crystal; symmetry; functional; result
CSi5N8; R-3m; GFN1-xTB (tight binding); me* 0.52 m₀
TiSi; Cmmm; r2SCAN; lowest ω_opt(Γ) (< 0 if imaginary) 147.6 cm^-1
Ca6HfO8; Fm-3m; PBE; mh* (harmonic average over directions) 1.233 m₀
InGa2Al3Sb6; Cm; PBEsol; "ρ 4.933 g/cm³; mean nearest-neighbour distance 2.669 Å; unit cell dimension a 7.601 Å; b-axis length 13.16 Å; c-axis lattice parameter 7.612 Å; angle β between the conventional lattice vectors a and c 109.5 degrees"